monoclinic IGZO (space group #10), Al_{Ga}-V_{Zn} associate, Ga and Zn ordered in rows, charge -1, spin 1/2, about C1 symmetry, nucleus: Ga with 5 O at 1.87 to 2.15 Å, 1.9 Å from the atom with the most spin; r2SCAN on HSE06 geometries (remark: this charge is never the stable one); ⁶⁹Ga quadrupole coupling constant -9.87 MHz; N↑ − N↓ in the atom's Voronoi cell -0.009 electrons
beta-gallium oxide (space group #12), W_{Ga} center, charge +2, spin 1/2, on the Ga site with 6 O at a mean 2.00 Å, about Cs symmetry, nucleus: Ga with 4 O at 1.81 to 1.93 Å, 3.4 Å from the atom with the most spin; DD-PBE0 on HSE06 geometries; ⁶⁹Ga quadrupole coupling constant 33.3 MHz; N↑ − N↓ in the atom's Voronoi cell 0.000 electrons
wurtzite gallium nitride, P_{N} center, charge +1, spin 1/2, about C1 symmetry, nucleus: Ga with 3 N at 1.92 to 1.93 Å and 1 P at 2.23 Å, 2.23 Å from the atom with the most spin; r2SCAN on HSE06 geometries; ⁶⁹Ga quadrupole coupling constant 7.89 MHz; N↑ − N↓ in the atom's Voronoi cell 0.001 electrons